When Ag3Sn in No. 59 (D0a structure, axes b < c < a, in tension along [001], other stresses relaxed) is calculated with r²SCAN, the lowest phonon frequency at 12.5% tensile strain (small-supercell wavevectors, translational modes excluded, negative if imaginary) is 0.84 THz and the lowest phonon frequency at 15% tensile strain (small-supercell wavevectors, translational modes excluded, negative if imaginary) is 0.67 THz.

When the gas-phase dissociative ionization e⁻ + Nb(vinyl)Cl4 → NbCl4⁺ + C2H3 + 2 e⁻ is calculated with CCSD(T)//ωB97X-D3(BJ) (remark: not checked against measurements; some of this molecule's thresholds have a large triples correction), the thermochemical onset at 0 K is 9.81 eV.

When atomic H adsorbed on Al-terminated RuAl(100) precovered with 5.6 I per nm² (1.07 nm² cell) is calculated with rev-vdW-DF2, the d_min(H–Ru), adsorbate H to surface Ru is 1.66 Å.

We ran HSE06 on Tc on Ge's site in rutile GeO2 in P42/mnm (charge +1, spin 1, about C2h symmetry, nucleus: O with 1 Tc at 1.91 Å and 2 Ge at 1.91 Å, 1.91 Å from the atom with the most spin, mean of 2 alike) (remark: the ground state is unsure) and found that its ¹⁷O A_iso is 3.51 MHz, its axial component of the ¹⁷O hyperfine tensor, (A∥ − A_iso)/2 is 2.76 MHz, its CQ(¹⁷O) is 4.42 MHz, its η is 0.11, its net unpaired spin inside the atomic Voronoi polyhedron is 0.006 electrons and its s-projected spin magnetization within the atom's PAW sphere is -0.001 electrons.

We ran DD-RSH-CAM on the point defect Li_Zn in ordered Mg0.25Zn0.75Se in No. 215 (an ordered alloy) (remark: a lower state may be missing; a further charge may be stable; this method missed its lab check) and found that its maximum stable charge state, q_max is 1 e and its q_min (lowest stable charge state) is -1 e.

We ran ωB97M-V/C-PCM//B3LYP-D4 on the aqueous cleavage of the Ge-O bond of Ge(OH)3-OSiH3 (a cluster model of SiGe's oxide) by H3PO4 (2 further explicit waters, etchant at 1 mol/L, associative path) (remark: this method missed its lab check) and found that its Δ‡G at 25 °C (greatest increase from the reactants or any preceding local minimum) is 41.3 kJ mol⁻¹ and its decadic logarithm of the Eyring–Polanyi rate per bond in s⁻¹ at 25 °C with etchant at 1 mol dm⁻³ is 5.6.

When the reaction Hf(CH3)2* → Hf(CH3)* + CH3* on Si-terminated HfSi(210) (axes b < c < a) is calculated with rev-vdW-DF2, the Hf–C distance in the transition state, breaking bond is 3.93 Å, the magnitude of the TS imaginary frequency with the slab atoms held fixed is 130 cm⁻¹, the q_Bader(ads) at the TS is -0.23 e and the ZPE correction to the forward barrier is 0.00 eV.

We ran r²SCAN on the Si_Hf–Si_Hf pair in baddeleyite-type hafnia (net spin 0 μB at charge 0 and 1 μB at charge -1) (remark: one charge is never the lowest (negative U); one vibration describes it poorly; from an extrapolated curve; such barriers missed their lab check, and real ones can be far lower) and found that its classical activation energy for electron capture at charge 0, from the CC diagram is 0.58 eV and its activation barrier for capture of an electron at charge 0, Marcus model is 0.33 eV.

We ran vdW-DF2 on ZrCp(NMe2)3 adsorbed on bare Ta(110) (coverage 0.81 per nm², intact) (remark: the same calculation in r2SCAN+rVV10 missed its lab check; partly dissociated, with a bond stretched by over 18%; at best metastable, as a reacted form is lower in r2SCAN+rVV10) and found that its E_slab+ads − E_slab − E_ads,free is -1.58 eV.

When a C atom (bonded to 3 H and C; C-C 1.54 Å) of intact adsorbed AlEt3 on β-Si3N4(0001) with 6.0 OH and 6.0 NH per nm² (coverage 0.67 per nm²) is calculated with r2SCAN ΔSCF on r2SCAN+rVV10 geometries (remark: its lab check passed, but had no case like this; the surface is metastable, as it has a lower form), the C 1s core-level binding energy (CLBE, from the surface's pre-adsorption vacuum level, aligned to one measured peak) is 289.17 eV.

When SiH3SiH2SiH2 adsorbed on Si-terminated TaSi2(10-12) precovered with 9.2 Cl per nm² (1.53 nm² cell) is calculated with RPBE//rev-vdW-DF2 (remark: the same calculation in rev-vdW-DF2 missed its lab check on clean surfaces; the surface itself rearranges; the layer rearranges into a higher form than its reference, and a lower one may exist; the layer has a lower arrangement that the search missed; may include a further rebuilding of the surface; the layer is metastable), the formation energy ΔEf with respect to gaseous SiH4 and H2 is 2.33 eV.

We ran harmonic transition-state theory on optB88-vdW//rev-vdW-DF2 on the reaction MoO2Cl2* → MoO2Cl* + Cl* on Si-terminated Mo3Si(110) precovered with 17.7 Mo per nm² (1.35 nm² cell) (remark: the same calculation in rev-vdW-DF2 missed its lab check on clean surfaces' barriers; may be too fast, as any rise to the separated fragments isn't counted) and found that its log10 of the reactive sticking probability at 300 °C is 0.0.

We ran rev-vdW-DF2//r2SCAN+rVV10 on the reaction Ga(NMe2)2* + F* → GaF(NMe2)2(g) at the added Ga atom (originally bonded to 6 F) on (01-12) GaF3 with one additional GaF3 unit (2.01 nm² cell) (remark: not checked against measurements; a state may be metastable) and found that its desorption energy (E_des) of the etch product is 3.64 eV.

When the band of the O-H stretch of weakly hydrogen-bonded OH bonded to Si (one mode per cell) at the reacting site after the step O-MoCl4* + H2S → O-MoCl3(SH)* + HCl (earlier: MoCl5 binds at O-H and loses Cl as HCl) on α-cristobalite SiO2(101) with 4.9 single silanols per nm² (1.6 nm² cell) is calculated with rev-vdW-DF2 (remark: such values missed their lab check in r2SCAN+rVV10; the product may have lower forms), the harmonic vibrational wavenumber ν̃ is 3530 cm⁻¹.

When an O atom (bonded to 3 In; 3.69 Å from the defect) at interstitial H (charge -1; as a hydroxyl; nearest metals In at 2.6 Å, In at 2.8 Å, In at 2.8 Å, In at 2.8 Å and In at 2.8 Å) in a-InZnO (In:Zn = 5:1) is calculated with LAK on r2SCAN geometries (remark: such values missed their lab check; a learned potential made the glass; it may ionize in a larger cell; metals trap two of the electrons, and in HSE06 such forms are almost never as stable as charge +1; includes a lasting rearrangement of the glass; the sign means little, as η is near 1), the C_Q (e²qQ/h) of ¹⁷O is 3.70 MHz.

When the reaction Ir(cod)(Cp)* → Ir(Cp)* + cod* on Ir(211) precovered with 7.7 NH per nm² (1.82 nm² cell, cod: 1,5-cyclooctadiene) is calculated with rev-vdW-DF2 (remark: this method missed its lab check on clean surfaces' barriers; the clean surface was searched harder than the layer; DFT didn't follow the whole path; the clean surface's value is doubtful; it binds differently on the clean surface), the transition-state destabilisation relative to the clean surface, both energies referenced to the gas (positive = less stable) is 0.56 eV.

When the O_i–S_Si pair in diamond cubic silicon in No. 227 (net spin 0 μB at charge +2 and 1 μB at charge +1) is calculated with HSE06 (remark: such values missed their lab check), the emission linewidth at 0 K for electron capture by the +2 charge state is 0.04 eV and the full width at half maximum of the emission band at 0 K for hole capture at charge +1 is 0.13 eV.

We ran r2SCAN+rVV10//rev-vdW-DF2 on CHOH* dissociation to COH* and H* on C54-phase TiSi2(131) with mixed Si/Ti termination (indexed with a < b < c) (remark: not checked against measurements) and found that its ΔE_rxn (species adsorbed separately) is 0.41 eV.

We ran optB86b-vdW on r2SCAN geometries on W dissolved in trinickel silicide in No. 221 (rich limits set by the pure elements or spontaneous vacancies, ignoring other compounds) (remark: the same calculation in r2SCAN missed its lab check; this route is in doubt) and found that its Q (V_Ni mechanism, equilibrium, Ni-rich, from the most stable site) is 4.27 eV and its equilibrium activation energy Q for diffusion via Ni vacancies in the Si-rich limit, measured from its lowest-energy site is 1.63 eV.

We ran harmonic transition-state theory on RPBE//rev-vdW-DF2 on the surface reaction SiBr2N(CH3)2(ads) → SiBrN(CH3)2(ads) + Br(ads) on ScSi(010) with mixed Sc/Si termination (c < a < b) (remark: a reactant or product has no intact minimum; further bonds break past the saddle) and found that its 200 °C forward rate constant, log10(k/s⁻¹) is 11.3, its 300 °C forward rate constant, log10(k/s⁻¹) is 11.6 and its 400 °C forward rate constant, log10(k/s⁻¹) is 11.8.

We ran rev-vdW-DF2 on the reaction Mo(CH2CHCH2)Cp(CO)2* + O* → MoCp(CO)2* + CH2CH(CH2)O* on Mo(111) (remark: this method puts whole depositions too far uphill) and found that its ΔE_rxn (species adsorbed separately) is 0.64 eV.

When F on O's site in amorphous In-Ga-Zn oxide (In:Ga:Zn = 4:1:1) is calculated with DD-PBE0 (remark: a learned potential made the glass; not checked against measurements; the sites that gave a value needn't be typical; some of the neutral vacancies are shallow in r2SCAN, and may ionise in a larger cell), the standard deviation over sites of the Fermi level, counted upwards from the conduction band minimum, at which the ion takes two electrons and parts into a neutral O vacancy and a distant ion (charge +1) is 0.10 eV.

We ran r²SCAN on an interstitial Be in OSG (SiCOH) (a quarter of bridging linkages CH2) (charge 0, mean over cells' lowest sites) (remark: the glass is a bond-switching model) and found that its Bader charge on the Be atom is 1.71 e and its M_tot is 0.0 Bohr magnetons.

We ran r2SCAN+rVV10 on one He atom in a-Sc2O3 (at one cell's bottleneck, in a ring of 4 Sc and 4 O atoms, centred 1.5 Å from the nearest atom of the undisturbed glass, closest contact He to O 2.04 Å) (remark: not checked against measurements; a learned potential made the glass) and found that its Ea for permeation (highest transition state on the easiest route through the glass vs. the free gas) is 1.36 eV, its migration barrier from the lowest-energy site to the highest saddle point on the most favorable path through the glass is 0.90 eV and its ΔZPE (permeation barrier) is 0.08 eV.